Calculated properties

When an interstitial nitrogen atom paired with a substitutional phosphorus atom on the copper site in cubic Cu (Fm-3m) (108-site supercell, 4.02 Å apart, sharing 1 host neighbour, N beside 6 Cu) is calculated with r²SCAN (remark: not checked against measurements; may not be converged with the k-mesh), the pair binding energy (positive when binding is favorable) is -0.022 eV.
We ran HSE06+rVV10 on r2SCAN+rVV10 geometries on single Zn atom on freestanding 1T-ZrS2 monolayer with one S vacancy in the top S layer (remark: the same calculation in r2SCAN+rVV10 missed its lab check) and found that its E_b at the lowest-energy site, relative to the free atom (positive = bound) is 1.08 eV, its E_TS (through-sheet penetration, free atom = 0) is 0.78 eV, its energy at the global minimum site vs. adatom on the pristine sheet is -1.01 eV and its energy relative to an adatom on the pristine sheet at the transition state for passing through is 0.86 eV.
When single Ag atom on freestanding pristine hexagonal bilayer SiO2 is calculated with HSE06+rVV10 on r2SCAN+rVV10 geometries (remark: the same calculation in r2SCAN+rVV10 missed its lab check), the E_b at the lowest-energy site, relative to the free atom (positive = bound) is 0.10 eV and the E_TS (through-sheet penetration, free atom = 0) is 0.53 eV.
We ran rev-vdW-DF2 on r2SCAN+rVV10 geometries on single Fe atom on free-standing monolayer 1H-WSe2 with a single W vacancy (remark: the same calculation in r2SCAN+rVV10 missed its lab check) and found that its E_b at the lowest-energy site, relative to the free atom (positive = bound) is 7.56 eV and its energy at the global minimum site vs. adatom on the pristine sheet is -6.03 eV.
We ran rev-vdW-DF2 on r2SCAN+rVV10 geometries on a lone Rh atom on unsupported monolayer 1H-MoS2 with one S vacancy on the upper face, under 4% in-plane biaxial tension (remark: the same calculation in r2SCAN+rVV10 missed its lab check) and found that its E_b at the lowest-energy site, relative to the free atom (positive = bound) is 5.36 eV, its E_TS (through-sheet penetration, free atom = 0) is -2.62 eV, its energy at the global minimum site vs. adatom on the pristine sheet is -1.80 eV and its energy relative to an adatom on the pristine sheet at the transition state for passing through is 0.94 eV.
We ran rev-vdW-DF2 on r2SCAN+rVV10 geometries on one Al atom on a free-standing 1H-MoSe2 sheet with a MoSe3 vacancy complex cut from the top side, three Se neighbours of the missing Mo being absent (remark: the same calculation in r2SCAN+rVV10 missed its lab check) and found that its E_b at the lowest-energy site, relative to the free atom (positive = bound) is 4.07 eV, its E_TS (through-sheet penetration, free atom = 0) is -3.66 eV, its energy at the global minimum site vs. adatom on the pristine sheet is -2.80 eV and its energy relative to an adatom on the pristine sheet at the transition state for passing through is -2.39 eV.
We ran HSE06+rVV10 on r2SCAN+rVV10 geometries on a lone ruthenium (Ru) atom on free-standing pristine graphene, lattice stretched 4% in both in-plane directions (remark: the same calculation in r2SCAN+rVV10 missed its lab check) and found that its E_b at the lowest-energy site, relative to the free atom (positive = bound) is 1.87 eV and its E_TS (through-sheet penetration, free atom = 0) is 4.80 eV.
When Na adatom on a free-standing GaS monolayer containing a single top-layer S vacancy is calculated with RPBE on r2SCAN+rVV10 geometries (remark: the same calculation in r2SCAN+rVV10 missed its lab check), the E_b at the lowest-energy site, relative to the free atom (positive = bound) is 1.45 eV, the E_TS (through-sheet penetration, free atom = 0) is 1.74 eV, the energy at the global minimum site vs. adatom on the pristine sheet is -0.97 eV and the energy relative to an adatom on the pristine sheet at the transition state for passing through is 2.22 eV.
When one Hf atom on a perfect, vacancy-free 1T-ZrS2 ML sheet (freestanding) is calculated with r2SCAN+rVV10 (remark: this method missed its lab check; may not be converged), the E_b at the lowest-energy site, relative to the free atom (positive = bound) is 5.52 eV, the E_TS (through-sheet penetration, free atom = 0) is -3.23 eV, the adsorption energy at the most stable site relative to bulk Hf, negative if more stable than the bulk is 1.17 eV and the formation energy of the pass-through transition state, referenced to bulk Hf is 3.46 eV.
We ran HSE06+rVV10 on r2SCAN+rVV10 geometries on one In atom on free-standing monolayer h-BN with an isolated B vacancy, rim-substituted by 3 O atoms (remark: the same calculation in r2SCAN+rVV10 missed its lab check) and found that its E_b at the lowest-energy site, relative to the free atom (positive = bound) is 0.43 eV, its E_TS (through-sheet penetration, free atom = 0) is 4.56 eV, its energy at the global minimum site vs. adatom on the pristine sheet is -0.13 eV and its energy relative to an adatom on the pristine sheet at the transition state for passing through is 4.87 eV.
We ran RPBE on r2SCAN+rVV10 geometries on one W atom on a free-standing 1H-MoSe2 sheet with a MoSe3 vacancy complex cut from the top side, three Se neighbours of the missing Mo being absent (remark: the same calculation in r2SCAN+rVV10 missed its lab check) and found that its E_b at the lowest-energy site, relative to the free atom (positive = bound) is 7.88 eV, its E_TS (through-sheet penetration, free atom = 0) is -5.19 eV, its energy at the global minimum site vs. adatom on the pristine sheet is -6.90 eV and its energy relative to an adatom on the pristine sheet at the transition state for passing through is -4.21 eV.
We ran rev-vdW-DF2 on r2SCAN+rVV10 geometries on a lone Al atom on a free-standing graphene membrane with a 21.8° tilt grain boundary consisting of pentagons and heptagons (remark: the same calculation in r2SCAN+rVV10 missed its lab check) and found that its E_b at the lowest-energy site, relative to the free atom (positive = bound) is 1.84 eV, its E_TS (through-sheet penetration, free atom = 0) is 3.54 eV, its energy at the global minimum site vs. adatom on the pristine sheet is -0.70 eV and its energy relative to an adatom on the pristine sheet at the transition state for passing through is 4.68 eV.